RPBE ΔSCF on r2SCAN+rVV10 geometries predicts that a surface Ta atom (bonded to 10 Ta, and to Cl and W of the adsorbate; 0.1 Å above the adsorbate-free surface's top heavy atom) beside the adsorbed product of the step WCl4* → WCl3* + Cl* (earlier: WCl5 dissociates at its bond to Cl) on bare (110)-oriented tantalum surface (areal coverage of 0.81 per square nanometer) (remark: its lab check passed, but had no case like this; the product may have lower forms) has a Ta 4f7/2 core-level binding energy relative to EF (calibrated against one experimental peak) of 22.14 eV and a binding energy offset of the tantalum 4f7/2 photoemission peak from the substrate's own peak of 0.57 eV. r2SCAN ΔSCF on r2SCAN+rVV10 geometries predicts that a Ta atom (bonded to 5 Cl, and to 4 Al of the surface) of intact adsorbed TaCl5 on bare (111)-oriented aluminum surface (areal coverage of 0.91 per square nanometer) (remark: its lab check passed, but had no case like this; its calibration, in a metal, may not carry over; less sure for a transition metal in a compound) has a Ta 4f7/2 core-level binding energy relative to EF (calibrated against one experimental peak) of 23.97 eV. HSE06 ΔSCF on r2SCAN+rVV10 geometries gives a Ta atom (in C12H29N3Ta; bonded to 3 N, and to Si of the surface) of reacted Ta(NtBu)(NEt2)3 (split into C12H29N3Ta (on Si) and C4H10N (on Si)) on bare Si(100), with buckled dimers (p(2×2)) (coverage 0.42 per nm²) (remark: its lab check passed, but had no case like this; its calibration, in a metal, may not carry over; other products may be lower; less sure, as electrons probably drifted into a level that the hole pulls down; less sure for a transition metal in a compound) a Ta 4f7/2 BE (vs. E_vac of the adsorbate-free surface, one-point calibration to experiment) of 29.46 eV. PBEsol ΔSCF on r2SCAN+rVV10 geometries predicts that a surface Ta atom (bonded to 5 N, and to C of the adsorbate; 0.5 Å below the adsorbate-free surface's top heavy atom) beside reacted CH3F (split into CH3 (on Ta) and F (on Ta)) on TaN(100) (cubic, clean, distorted) (areal coverage of 0.65 per square nanometer) (remark: its lab check passed, but had no case like this; the thin slab distorts; the surface is metastable, as it has a lower form; the slab is probably too thin, so it may be 0.4 eV off; its calibration, in a metal, may not carry over; other products may be lower) has a Ta 4f7/2 core-level binding energy relative to EF (calibrated against one experimental peak) of 23.56 eV.